crystal	symmetry	case	method	remark	result
α-cristobalite SiO₂(101) with 4.9 NH₂ per nm²	-	etch step (*O)SiF3 + HF(g) → *OH + SiF4(g) (HF breaking the last Si-O back bond; once the site has reacted with 2 HF), 1.63 nm² surface cell	r2SCAN+rVV10	this method missed its lab check on barriers; the surface is metastable, as it has a lower form	reaction barrier measured from the adsorbed initial state 1.16 eV; ETS (relative to separated reactants) 0.35 eV; energy barrier for the back reaction from the adsorbed product complex 0.69 eV
substitutional Cl on Ir sites at the IrAl(110)/O-terminated α-quartz SiO₂(0001) coincidence interface	-	solute at its lowest-energy site, one per 1.27 nm², with SiO₂ strained 1.4% and -0.6% to fit a 10:6 surface-cell match at 0° rotation	r²SCAN	an idealized interface, with no sites tried inside the SiO2; the partner has distorted; the host has moments that may be an artifact	minimum Cl-Ir distance from the solute 2.39 Å; minimum Cl-O distance from the solute 3.03 Å; minimum Cl-Al distance from the solute 3.18 Å; minimum Cl-Si distance from the solute 3.29 Å; Bader charge on the Cl solute atom -0.46 e; Voronoi volume of the Cl solute 21.0 Å^3
α-Al₂O₃	-	lanthanum on the aluminum site neighboring calcium on the aluminum site, charge 0, spin 1/2, about C1 symmetry, nucleus: Al with 6 O at 1.80 to 1.99 Å, 1.96 Å from the atom with the most spin	r2SCAN on HSE06 geometries	the isotropic part lacks core polarization	a_iso(²⁷Al) -13.5 MHz; ²⁷Al anisotropic hyperfine constant b (A∥ = a + 2b) 0.56 MHz
amorphous InGaZnO₄ with a low mass density of 5.53 g cm⁻³	-	Ga atom (bonded to 5 O; 2.59 Å from the defect) at two interstitial H from a split H2 (charge 0; as one H on metal and a hydroxyl; the metals nearest to either H are Zn at 1.6 Å, Ga at 2.4 Å, Zn at 2.5 Å, Ga at 2.6 Å and Zn at 2.7 Å)	LAK on r2SCAN geometries	such values missed their lab check; a learned potential made the glass; the sign means little, as η is near 1	⁷¹Ga quadrupole coupling constant (C_Q) 15.8 MHz
aqueous H₂O₂–F⁻ oxidation of the Si–Si bond of Si(SiH₃)₃–SiH₃ as a molecular model of silicon	-	microsolvated by 3 additional waters, 1 M etchant with its components preassociated, oxidation via a stepwise route	r2SCAN-D4/SMD//B3LYP-D4	this method missed its lab check; the change with temperature is unreliable	log10(k_Eyring/s⁻¹) per bond at 80 °C with 1 mol/L pre-associated etchant 1.5
cubic Si	Fd3̄m, no. 227	Be_Si at the 90° Shockley partial, Burgers vector 1/6⟨112⟩, line along ⟨110⟩, glide plane (111), core structure: glide set, with the single-period reconstruction, one defect per 15.4 Å of line	HSE06 on r2SCAN geometries	the same calculation in r2SCAN missed its lab check; the clean core has a lower form, which was corrected for	binding energy to the dislocation (positive = attractive) for a mid-gap Fermi level, charge state 0 at the core and -2 in the bulk 0.79 eV; segregation energy to the dislocation for charge state 0, sign chosen so that positive means attraction 1.43 eV; segregation energy to the dislocation for charge state -1, sign chosen so that positive means attraction 0.85 eV; segregation energy to the dislocation for charge state -2, sign chosen so that positive means attraction 0.28 eV
SiH3CH3 adsorbed on Ni/Si-terminated NiSi(111) precovered with 1.9 (EtCp) per nm²	-	1.54 nm² cell	rev-vdW-DF2	-	smallest bond length between Si of the adsorbate and Ni of the surface 2.39 Å; smallest bond length between H of the adsorbate and Ni of the surface 1.51 Å; carbon–hydrogen bond length in the adsorbate 1.10 Å; carbon–silicon bond length in the adsorbate 1.90 Å; d_max(Si-H) within the adsorbate 1.81 Å
amorphous In-Zn oxide (In:Zn = 1:2)	-	O atom (bonded to 1 In and 3 Zn; 3.79 Å from the defect) at interstitial H (charge -1; as H on metal; nearest metals In at 1.8 Å, Zn at 1.9 Å, Zn at 2.1 Å, In at 2.9 Å and In at 2.9 Å)	r²SCAN	not checked against measurements; a learned potential made the glass; usually not the lowest form at this charge; without the cell's charged background, about 0.2 eV higher per unit of positive charge; with the core hole its sign may differ	initial-state O 1s core-level binding energy shift relative to the O average in the defect-free film -0.18 eV; O 1s binding energy shift without final-state effects, relative to the same atom in the absence of the defect -0.06 eV